r2SCAN+rVV10 with HSE06 band edges predicts that O on Bi's site in Sm3Au3Bi4 [I-43d] (remark: further charges may be stable; 4f levels left out) has a transition level ε(+1/-1) measured from the VBM of 0.29 eV, a transition level ε(+1/-1) measured down from the CBM of 0.48 eV, a transition level ε(-1/-2) measured from the VBM of 0.59 eV, a transition level ε(-1/-2) measured down from the CBM of 0.18 eV, a transition level ε(-2/-3) measured from the VBM of 0.69 eV and a transition level ε(-2/-3) measured down from the CBM of 0.08 eV.

HSE06 gives a thulium atom occupying a copper lattice site in chalcopyrite CuGaS2 [I-42d, tetragonal] (remark: further charges may be stable; 4f levels left out) a transition level ε(+2/0) measured from the VBM of 1.57 eV and a transition level ε(+2/0) measured down from the CBM of 0.58 eV.